{"compound": "the aqueous cleavage of the Si-H bond of Si(SiH3)2(OH)-H (a cluster model of silicon) by HF2⁻ with NH4⁺", "system": "3 further explicit waters, etchant at 1 mol/L, its parts already together, associative path", "method": "ωB97M-V/SMD//B3LYP-D4", "remark": "this method missed its lab check", "gas-phase electronic contribution to the activation free energy at 25 °C [kJ/mol]": 38.0, "ΔΔG‡_solv (continuum model, 25 °C) [kJ/mol]": -24.6, "ΔZPVE term in ΔG‡ (25 °C) [kJ/mol]": 3.4, "thermal contribution to the activation enthalpy (excluding zero-point energy) at 25 °C [kJ/mol]": -3.7, "entropy term (-TΔS) of the free energy barrier at 25 °C [kJ/mol]": 59.3}